Q: What does r2SCAN+U give for AgVF6 (silver vanadium fluoride) (P4_2/mcm, tetragonal)?
A: The net moment is 0.0 μB/atom.

Q: What does DFT (r2SCAN) give for RhSn4 intermetallic (Pmma, orthorhombic)?
A: The net moment is 0.0 μB/atom.

Q: What does DFT (PBE) give for LaSn (Pm-3m)?
A: The net moment is 0.0 μB/atom.

Task: estimate the r2SCANh result for KAs3O4Cl2 (P1).
Answer: net moment 0.0 μB/atom

Q: What does r2SCAN+rVV10 give for Ba5Gd2Te4Se4 (Cmmm, orthorhombic)?
A: The net moment is 0.0 μB/atom.

Q: What does DFT (r2SCAN) give for Rb3Au3Sn2 intermetallic (R-3m, rhombohedral)?
A: The net moment is 0.0 μB/atom.

Q: What does DFT (PBE) give for TbAsO4 (I4_1/a, tetragonal) (remark: 4f moments left out)?
A: The net moment is 0.0 μB/atom.

Q: What does DFT (r2SCAN) give for CaGdCoO4 (calcium gadolinium cobalt oxide) (I4mm, tetragonal)?
A: The net moment is 0.0 μB/atom.

Task: estimate the optB86b-vdW result for LiReO4 (lithium rhenium oxide) (Cmcm, orthorhombic).
Answer: net moment 0.0 μB/atom

Task: estimate the DFT (PBE) result for YbNiH (Cmcm).
Answer: net moment 0.1 μB/atom

Task: estimate the PBE+U result for FeSbOF6 (Cc).
Answer: net moment 0.0 μB/atom

Q: What does DFT (r2SCAN) give for CsYHgTe3 (cesium yttrium mercury telluride) (Cmcm, orthorhombic)?
A: The net moment is 0.0 μB/atom.